First-principles data

With scalar-relativistic ωB97M-V, we obtain for an isolated pair of neutral Ti and In atoms (lowest electronic state found, relative to the separate atoms) (remark: not checked against measurements) an interaction energy ΔE<sub>int</sub> at 1.2 Å of 68.43 eV, an interaction energy ΔE<sub>int</sub> at 1.3 Å of 46.41 eV, an interaction energy ΔE<sub>int</sub> at 1.4 Å of 31.64 eV, an interaction energy ΔE<sub>int</sub> at 1.5 Å of 21.69 eV, an interaction energy ΔE<sub>int</sub> at 1.6 Å of 14.84 eV and an interaction energy ΔE<sub>int</sub> at 1.8 Å of 6.888 eV.
Calculations on an isolated pair of neutral B and I atoms (lowest electronic state found, relative to the separate atoms) with scalar-relativistic PBE0 (remark: not checked against measurements) yield an interaction energy ΔE<sub>int</sub> at 0.5 Å of 600.1 eV, an interaction energy ΔE<sub>int</sub> at 0.6 Å of 350.1 eV, an interaction energy ΔE<sub>int</sub> at 0.7 Å of 212.4 eV, an interaction energy ΔE<sub>int</sub> at 0.8 Å of 135.1 eV, an interaction energy ΔE<sub>int</sub> at 0.9 Å of 89.19 eV and an interaction energy ΔE<sub>int</sub> at 1 Å of 59.60 eV.
With scalar-relativistic PBE0, we obtain for an isolated pair of neutral K and Ga atoms (lowest electronic state found, relative to the separate atoms) (remark: not checked against measurements) an interaction energy ΔE<sub>int</sub> at 1.1 Å of 64.66 eV, an interaction energy ΔE<sub>int</sub> at 1.2 Å of 43.80 eV, an interaction energy ΔE<sub>int</sub> at 1.3 Å of 29.90 eV, an interaction energy ΔE<sub>int</sub> at 1.4 Å of 20.66 eV, an interaction energy ΔE<sub>int</sub> at 1.5 Å of 14.47 eV and an interaction energy ΔE<sub>int</sub> at 1.6 Å of 10.27 eV.
Calculations on the isolated neutral Rh–Te diatomic system (lowest electronic state found, relative to the separate atoms) with scalar-relativistic r²SCAN (remark: not checked against measurements) yield an interaction energy ΔE<sub>int</sub> at 0.8 Å of 649.4 eV, an interaction energy ΔE<sub>int</sub> at 0.9 Å of 408.0 eV, an interaction energy ΔE<sub>int</sub> at 1 Å of 262.8 eV, an interaction energy ΔE<sub>int</sub> at 1.1 Å of 170.7 eV, an interaction energy ΔE<sub>int</sub> at 1.2 Å of 109.6 eV and an interaction energy ΔE<sub>int</sub> at 1.3 Å of 69.39 eV.
With scalar-relativistic ωB97M-V, we obtain for the isolated neutral Rb–Bi diatomic system (lowest electronic state found, relative to the separate atoms) (remark: not checked against measurements; lacks spin-orbit coupling, which matters here) an interaction energy ΔE<sub>int</sub> at 3 Å of -0.825 eV.
With scalar-relativistic LDA, we obtain for the isolated neutral S–Kr diatomic system (lowest electronic state found, relative to the separate atoms) (remark: not checked against measurements) an interaction energy ΔE<sub>int</sub> at 3 Å of -0.124 eV and an interaction energy ΔE<sub>int</sub> at 3.25 Å of -0.116 eV.
Calculations on the isolated neutral Cr–La diatomic system (lowest electronic state found, relative to the separate atoms) with scalar-relativistic r²SCAN (remark: not checked against measurements) yield an interaction energy ΔE<sub>int</sub> at 0.7 Å of 634.5 eV, an interaction energy ΔE<sub>int</sub> at 0.8 Å of 388.7 eV and an interaction energy ΔE<sub>int</sub> at 0.9 Å of 235.8 eV.
Calculations on the isolated neutral C–Ni diatomic system (lowest electronic state found, relative to the separate atoms) with scalar-relativistic MP2 (remark: not checked against measurements) yield an interaction energy ΔE<sub>int</sub> at 0.35 Å of 945.6 eV, an interaction energy ΔE<sub>int</sub> at 0.4 Å of 677.1 eV, an interaction energy ΔE<sub>int</sub> at 0.45 Å of 489.6 eV, an interaction energy ΔE<sub>int</sub> at 0.5 Å of 353.0 eV, an interaction energy ΔE<sub>int</sub> at 0.6 Å of 179.6 eV and an interaction energy ΔE<sub>int</sub> at 0.7 Å of 93.49 eV.
Calculations on the isolated neutral Na–Kr diatomic system (lowest electronic state found, relative to the separate atoms) with scalar-relativistic PBE0 (remark: not checked against measurements) yield an interaction energy ΔE<sub>int</sub> at 0.5 Å of 830.6 eV, an interaction energy ΔE<sub>int</sub> at 0.6 Å of 488.9 eV, an interaction energy ΔE<sub>int</sub> at 0.7 Å of 288.8 eV, an interaction energy ΔE<sub>int</sub> at 0.8 Å of 175.7 eV, an interaction energy ΔE<sub>int</sub> at 0.9 Å of 112.6 eV and an interaction energy ΔE<sub>int</sub> at 1 Å of 76.03 eV.
Calculations on the isolated neutral Y–Os diatomic system (lowest electronic state found, relative to the separate atoms) with scalar-relativistic LDA (remark: not checked against measurements; lacks spin-orbit coupling, which matters here) yield an interaction energy ΔE<sub>int</sub> at 1.1 Å of 131.9 eV, an interaction energy ΔE<sub>int</sub> at 1.2 Å of 78.45 eV, an interaction energy ΔE<sub>int</sub> at 1.3 Å of 45.24 eV, an interaction energy ΔE<sub>int</sub> at 1.4 Å of 24.44 eV, an interaction energy ΔE<sub>int</sub> at 1.5 Å of 11.49 eV and an interaction energy ΔE<sub>int</sub> at 1.6 Å of 3.604 eV.
With scalar-relativistic CCSD(T), we obtain for an isolated system of two neutral gallium atoms (lowest electronic state found, relative to the separate atoms) (remark: not checked against measurements) an interaction energy ΔE<sub>int</sub> at 2.2 Å of -1.018 eV.
Calculations on the isolated neutral Si–Br diatomic system (lowest electronic state found, relative to the separate atoms) with scalar-relativistic CCSD(T) (remark: not checked against measurements) yield an interaction energy ΔE<sub>int</sub> at 0.5 Å of 1012.1 eV, an interaction energy ΔE<sub>int</sub> at 0.6 Å of 573.4 eV, an interaction energy ΔE<sub>int</sub> at 0.7 Å of 335.3 eV, an interaction energy ΔE<sub>int</sub> at 0.8 Å of 209.4 eV, an interaction energy ΔE<sub>int</sub> at 0.9 Å of 137.8 eV and an interaction energy ΔE<sub>int</sub> at 1 Å of 93.26 eV.
Calculations on the isolated neutral La–Hg diatomic system (lowest electronic state found, relative to the separate atoms) with scalar-relativistic CCSD(T) (remark: not checked against measurements) yield an interaction energy ΔE<sub>int</sub> at 1.6 Å of 31.95 eV, an interaction energy ΔE<sub>int</sub> at 1.8 Å of 15.60 eV, an interaction energy ΔE<sub>int</sub> at 2 Å of 7.700 eV, an interaction energy ΔE<sub>int</sub> at 2.2 Å of 3.715 eV, an interaction energy ΔE<sub>int</sub> at 2.4 Å of 1.677 eV and an interaction energy ΔE<sub>int</sub> at 2.6 Å of 0.671 eV.
With scalar-relativistic r²SCAN, we obtain for the isolated neutral Ni–Pb diatomic system (lowest electronic state found, relative to the separate atoms) (remark: not checked against measurements; lacks spin-orbit coupling, which matters here) an interaction energy ΔE<sub>int</sub> at 1 Å of 191.6 eV, an interaction energy ΔE<sub>int</sub> at 1.1 Å of 121.1 eV, an interaction energy ΔE<sub>int</sub> at 1.2 Å of 76.28 eV, an interaction energy ΔE<sub>int</sub> at 1.3 Å of 48.05 eV, an interaction energy ΔE<sub>int</sub> at 1.4 Å of 30.27 eV and an interaction energy ΔE<sub>int</sub> at 1.5 Å of 18.56 eV.
With scalar-relativistic Hartree-Fock, we obtain for an isolated pair of neutral N and Sc atoms (lowest electronic state found, relative to the separate atoms) (remark: not checked against measurements) an interaction energy ΔE<sub>int</sub> at 0.1 Å of 10784.4 eV, an interaction energy ΔE<sub>int</sub> at 0.125 Å of 7570.2 eV, an interaction energy ΔE<sub>int</sub> at 0.15 Å of 5580.2 eV, an interaction energy ΔE<sub>int</sub> at 0.2 Å of 3283.0 eV, an interaction energy ΔE<sub>int</sub> at 0.25 Å of 2059.3 eV and an interaction energy ΔE<sub>int</sub> at 0.3 Å of 1363.2 eV.
With scalar-relativistic MP2, we obtain for an isolated system of two neutral mercury atoms (lowest electronic state found, relative to the separate atoms) (remark: not checked against measurements) an interaction energy ΔE<sub>int</sub> at 2.4 Å of 0.944 eV, an interaction energy ΔE<sub>int</sub> at 2.6 Å of 0.310 eV, an interaction energy ΔE<sub>int</sub> at 2.8 Å of 0.044 eV and an interaction energy ΔE<sub>int</sub> at 3 Å of -0.064 eV.